Simulation summary

According to HSE06 on r2SCAN+rVV10 geometries, an unsupported 6-cation-layer Hf0.5Zr0.5O2 (001) slab cleaved from the monoclinic P21/c phase (Hf and Zr in alternate planes, at +1.5% biaxial strain, bare) (remark: not checked against measurements) has a surface energy γ (mean of both faces, relative to the equally strained crystal) of 1.57 J m-2, a relative energy (unstrained monoclinic P21/c bulk taken as zero) of 471.8 meV per cation, an energy of the corresponding bulk at the same strain with respect to unstrained monoclinic (P21/c) bulk of 23.5 meV per cation and an absolute vacuum-level difference between the two surfaces of 0.08 eV.

At the r2SCAN on r2SCAN+rVV10 geometries level, a free-standing (001) film of 6 cation layers cut from antipolar orthorhombic (Pbca) ZrO2 (indexed on a 10.1 × 5.3 × 5.1 Å cell, at -3% biaxial strain, bare) (remark: not checked against measurements) shows a surface energy γ (mean of both faces, relative to the equally strained crystal) of 1.76 J m-2, a relative energy (unstrained monoclinic P21/c bulk taken as zero) of 602.5 meV per cation, an energy of the corresponding bulk at the same strain with respect to unstrained monoclinic (P21/c) bulk of 145.4 meV per cation and an absolute vacuum-level difference between the two surfaces of 0.00 eV.

According to r2SCAN+rVV10, an unsupported 5-cation-layer HfO2 (-111) slab cleaved from the monoclinic P21/c phase (with 1 HCl taken up on each face per 44 Å² cell) (remark: not checked against measurements) has a surface energy γ (mean of both faces, relative to the crystal and free HCl at 0 K) of 0.68 J m-2, a relative energy (references: bulk monoclinic P21/c and free HCl, 0 K) of 185.5 meV per cation and a ΔE_ads per HCl vs. the bare slab (exothermic if negative) of -2.236 eV.

At the one-shot HSE06 on r2SCAN+rVV10 orbitals and geometries level, a freestanding anatase-phase (I41/amd) TiO2 nanosheet with (001) faces and 6 cation layers (2×2 cell, with 2 × (O added as a peroxide) on each face per 57 Å² cell) (remark: not checked against measurements) shows a surface energy γ (mean of both faces, relative to the crystal and free O2 at 0 K) of 1.19 J m-2, a surface peroxide formation energy E_f per extra O atom (bare slab reference, O2 reservoir, negative if favorable) of 0.184 eV and an ionization energy shift with respect to the bare film (referenced to the bulk band edge, average of both faces) of 0.63 eV.